First-principles data

HSE06+D3(BJ) run on monoclinic Pt3Ti2S5Se5 (Cm, monoclinic) finished: computed minimum direct energy gap = 0.848 eV
r²SCAN run on MnCaCl4, point defect Ga(Mn) in a sheet, 1 in every 6 substituted finished: lattice parameter a = 3.893 Å, b-axis lattice constant = 6.747 Å, separation of the outermost nuclei along the surface normal = 2.877 Å, mean dopant–neighbour distance over the 6 closest atoms = 2.628 Å, ΔA_atom/A_atom = 0.443 %
GGA-PBEsol run on trigonal Ni4Sr2GeSi (P-3m1, trigonal) finished: elastic stiffness constant C33 = 121.6 GPa, elastic stiffness constant C44 = 17.49 GPa, νH = 0.303, aggregate compressional wave velocity VP = 4.777 km s⁻¹, transverse sound velocity vt of the polycrystalline aggregate = 2.539 km s⁻¹, θD from elastic constants = 320.6 K
HSE12s run on Zr3Hf2S7Se3, point defect Ti(Hf) (next to 2 S and 4 Se) in a sheet, 1 in every 4 substituted finished: ionization potential (IP) = 6.59 eV